Computed values

| formula | space group | system | method | remark | average DOS within approximately ±0.2 eV of the Fermi level [states/eV per atom] |
|---|---|---|---|---|---|
| (100)-oriented ZrTi2O surface | No. 65 | film thickness 7.0 Å | PBE | - | 1.262 |
| (110)-oriented PtInGa surface | No. 216 | film thickness 4.4 Å | WC | doubtful | 0.540 |
| Li5Sn2 | No. 166 | - | PBEsol | - | 0.167 |
| (010)-oriented CoNiGeSi surface | No. 11 | film thickness 4.9 Å | LDA | - | 0.638 |
| ZrTi2N3 | I4/mmm | - | RPBE | - | 0.398 |
| Nb2CS2 | R-3m | - | PBEsol | - | 0.287 |
| (11-20)-oriented BaAu2 surface | No. 191 | film thickness 7.2 Å | PBEsol | doubtful | 0.256 |
| (101)-oriented Ta2Si surface | No. 140 | film thickness 7.7 Å | LDA | - | 0.795 |